Calculated properties

Os2GeP2S (Pm) (temperature: 300) was studied in Boltzmann equation in the hybrid HSE06, where its mean lattice thermal conductivity in HSE06 at 300 K equals 36.6 W/(m K), its lattice thermal conductivity in its worst direction at 300 K by the Boltzmann equation in HSE06 equals 32.19 W/(m K), its ratio of the best direction's lattice thermal conductivity to the worst's at 300 K by the Boltzmann equation in HSE06 equals 1.21, its mean width of the phonons, as a share of their frequency, at 300 K by the Boltzmann equation in HSE06 equals 0.45 % and its share of the lattice thermal conductivity that is tunnelling between modes at 300 K by the Boltzmann equation in HSE06 equals 0.19 %.
Li2CaO2 (P-3m1) (temperature: 300) was studied in Boltzmann equation in the hybrid HSE06, where its mean lattice thermal conductivity in HSE06 at 300 K equals 8.4 W/(m K), its lattice thermal conductivity in its worst direction at 300 K by the Boltzmann equation in HSE06 equals 7.81 W/(m K), its ratio of the best direction's lattice thermal conductivity to the worst's at 300 K by the Boltzmann equation in HSE06 equals 1.11, its mean width of the phonons, as a share of their frequency, at 300 K by the Boltzmann equation in HSE06 equals 3.23 % and its share of the lattice thermal conductivity that is tunnelling between modes at 300 K by the Boltzmann equation in HSE06 equals 4.67 %.
Within Boltzmann equation in the hybrid HSE06, ordered Cd0.5Zn0.5Se (P-4m2) (temperature: 300) is found to have a mean lattice thermal conductivity in HSE06 at 300 K of 7.8 W/(m K), a lattice thermal conductivity in its worst direction at 300 K by the Boltzmann equation in HSE06 of 7.60 W/(m K), a ratio of the best direction's lattice thermal conductivity to the worst's at 300 K by the Boltzmann equation in HSE06 of 1.05, a mean width of the phonons, as a share of their frequency, at 300 K by the Boltzmann equation in HSE06 of 1.67 % and a share of the lattice thermal conductivity that is tunnelling between modes at 300 K by the Boltzmann equation in HSE06 of 0.96 %.
Within Boltzmann equation in the hybrid HSE06, Cs6ZnTl6Ge6 (R-3) (temperature: 300) is found to have a mean lattice thermal conductivity in HSE06 at 300 K of 0.24 W/(m K), a lattice thermal conductivity in its worst direction at 300 K by the Boltzmann equation in HSE06 of 0.22 W/(m K), a ratio of the best direction's lattice thermal conductivity to the worst's at 300 K by the Boltzmann equation in HSE06 of 1.17, a mean width of the phonons, as a share of their frequency, at 300 K by the Boltzmann equation in HSE06 of 6.31 % and a share of the lattice thermal conductivity that is tunnelling between modes at 300 K by the Boltzmann equation in HSE06 of 25.43 %.